Calculated properties

PBEsol on HSE06 geometries run on sapphire (aluminum oxide), Os(Al) center, charge -2, spin 1/2, about C1 symmetry, nucleus: Al with 6 O at 1.74 to 2.05 Å, 3.53 Å from the atom with the most spin (remark: this charge is never the stable one; the isotropic part lacks core polarization) finished: ²⁷Al isotropic hyperfine coupling constant = 19.6 MHz, ²⁷Al dipolar hyperfine coupling b (A∥ = a_iso + 2b) = 0.78 MHz
r2SCAN on HSE06 geometries run on wurtzite aluminum nitride [P63mc], C(N)–Zr(Al) pair, charge -1, spin 1/2, about Cs symmetry, nucleus: Al with 1 C at 1.91 Å and 3 N at 1.91 to 1.93 Å, 3.29 Å from the atom with the most spin (remark: rough, as it's sensitive to the k-mesh; the isotropic part lacks core polarization) finished: ²⁷Al isotropic hyperfine coupling constant = 23.2 MHz, ²⁷Al dipolar hyperfine coupling b (A∥ = a_iso + 2b) = 1.70 MHz